We ran PET-OMat-S (machine-learned potential) on tetragonal Li2 Mg1 Si1 Te4 [I-4] and found that its incompressibility is 26 GPa.
We ran MACE-MPA-0 (machine-learned potential) on tetragonal C2 Ru1 U2 [I4/mmm] and found that its incompressibility is 186 GPa.
When orthorhombic Al6 Rh5 Ru1 [Cmmm] is calculated with SevenNet-l3i5 (machine-learned potential), the incompressibility is 201 GPa.
We ran r2SCAN on tetragonal Be1 Mn1 O2 [I-42d] (remark: not the ground state) and found that its incompressibility is 164 GPa.
When KNa2AsO4 [I222] (on the lattice of KAg2AsO4) is calculated with PBEsol, the incompressibility is 41 GPa.
When trigonal Se3 Y2 [P-3m1] is calculated with sX-LDA, the incompressibility is 67 GPa.
When MgLa2CoC [P4/mmm] is calculated with MACE-MPA-0 (machine-learned potential), the incompressibility is 67 GPa.
When orthorhombic Ge2 Hf1 Ni4 Si2 Zr2 [Immm] is calculated with PET-OMat-S (machine-learned potential), the incompressibility is 157 GPa.
When MgTaRuCu [P4222] is calculated with PET-OMAD-S (machine-learned potential), the incompressibility is 148 GPa.
We ran r2SCAN on tetragonal Hg2 Te7 Zn5 [I-4m2] and found that its incompressibility is 47 GPa.
We ran r2SCAN on Mg2TaPt4Si3 [P-4m2] and found that its incompressibility is 165 GPa.
We ran PBEsol on rhombohedral Al1 O6 Sb1 Zn2 [R3] and found that its incompressibility is 202 GPa.
When tetragonal As4 Ca1 La1 Ni4 [P4/mmm] is calculated with r2SCAN, the incompressibility is 98 GPa.
When tetragonal Ag3 Pt2 [I4/mmm] is calculated with PBEsol, the incompressibility is 175 GPa.
When trigonal Al6 Co3 Cu1 [P3m1] is calculated with MACE-MPA-0 (machine-learned potential), the incompressibility is 134 GPa.
We ran MACE-MPA-0 (machine-learned potential) on tetragonal Cd2 Pb1 Se1 Te2 [I4/mmm] and found that its incompressibility is 43 GPa.
We ran MACE-MPA-0 (machine-learned potential) on PbPdPt2O6 [Cmmm] and found that its incompressibility is 154 GPa.
We ran PET-OMat-S (machine-learned potential) on Cs2AuSb [Cmcm] and found that its incompressibility is 13 GPa.
When rhombohedral Hg1 Mg2 S4 Zn1 [R3m] is calculated with MACE-MPA-0 (machine-learned potential), the incompressibility is 56 GPa.
We ran PET-OMat-S (machine-learned potential) on rhombohedral Ru3 Ti4 [R-3] and found that its incompressibility is 187 GPa.
When orthorhombic Fe1 Ni1 Pt1 Rh1 [Pmmm] is calculated with SevenNet-0 (machine-learned potential), the incompressibility is 158 GPa.
When ScPt2Cd [P4/mmm] (on the lattice of ScPt2Zn) is calculated with MACE-MPA-0 (machine-learned potential), the incompressibility is 231 GPa.
We ran SevenNet-l3i5 (machine-learned potential) on MnCu14Ge [P4/mmm] and found that its incompressibility is 144 GPa.
We ran PBEsol on In2C3N6 [C2/m] and found that its incompressibility is 97 GPa.